DFT results

Q: What does DFT-r2SCAN give for a Zn atom (bonded to 3 O and 1 H; to 3 O without the defect; 1.78 Å from the defect) at an O vacancy holding one H (charge -1; as H on metal; the missing O was bonded to 2 Ga and 1 Zn; nearest metals Ga at 1.5 Å, Ga at 1.7 Å, Zn at 2.1 Å, Zn at 3.2 Å and Zn at 3.4 Å) in amorphous 1:1:2 indium-gallium-zinc oxide (remark: such values missed their lab check; a learned potential made the glass; metals trap two of the electrons, and in HSE06 such forms are almost never as stable as charge +1)?
A: The ⁶⁷Zn quadrupolar coupling constant C_Q is 36.2 MHz and the η (EFG) is 0.12.

Task: estimate the DFT-r2SCAN result for a Zn atom (bonded to 4 O; 2.44 Å from the defect) at interstitial H (charge +1; as a hydroxyl; nearest metals Ga at 2.4 Å, Zn at 2.4 Å, Zn at 2.5 Å, Ga at 2.6 Å and Zn at 2.7 Å) in a-Ga-Zn-O (cation ratio Ga:Zn = 1:5) (remark: such values missed their lab check; a learned potential made the glass).
Answer: ⁶⁷Zn quadrupolar coupling constant C_Q -28.0 MHz and η (EFG) 0.85

Q: What does HSE06 on r2SCAN geometries give for a Zn atom (bonded to 4 O; 3.49 Å from the defect) at interstitial H (charge +1; as a hydroxyl; nearest metals Zn at 2.3 Å, Zn at 2.3 Å, Zn at 2.6 Å, Zn at 2.6 Å and Zn at 2.7 Å) in a-In-Zn-O (cation ratio In:Zn = 1:5) (remark: such values missed their lab check; a learned potential made the glass; the sign means little, as η is near 1)?
A: The ⁶⁷Zn quadrupolar coupling constant C_Q is -16.3 MHz.

Task: estimate the LAK on r2SCAN geometries result for a Zn atom (bonded to 5 O; 3.80 Å from the defect) at interstitial H (charge -1; as a hydroxyl; nearest metals Zn at 2.4 Å, Zn at 2.4 Å, Zn at 2.4 Å, Zn at 2.7 Å and Ga at 2.9 Å) in a-Ga-Zn-O (cation ratio Ga:Zn = 1:2) (remark: such values missed their lab check; a learned potential made the glass; it may ionize in a larger cell; metals trap two of the electrons, and in HSE06 such forms are almost never as stable as charge +1; includes a lasting rearrangement of the glass).
Answer: ⁶⁷Zn quadrupolar coupling constant C_Q 14.0 MHz